Computed values

Gd3OTi in P-4m2, #115 (in the Gd3ZrO lattice) was studied in GGA-PBEsol (remark: doubtful), where its calculated band gap equals 0.00 eV. Y5ScGa2O2 in Amm2 was studied in r²SCAN (remark: doubtful: it includes the strain energy of another functional's geometry), where its E_f equals -1.61 eV per atom. Within mBEEF, Ag3In in I4/mmm, #139 ([001] axis strained uniaxially by -1.6%) is found to have a D(E) averaged from about 0.2 eV below to about 0.2 eV above E_F of 0.269 states/eV per atom, a ⟨v_F⟩ of 13.80 10⁵ m/s, an energy difference ΔE with respect to the unstrained lattice of 0.537 meV atom⁻¹ and a uniaxial stress (tension positive) of -0.493 GPa. Ni2RhW in P4/mmm, #123 (in the TaRhNi2 lattice) was studied in GGA-PBEsol, where its polycrystalline transverse sound velocity equals 2.583 km/s and its Debye temperature from elastic constants equals 369.9 K.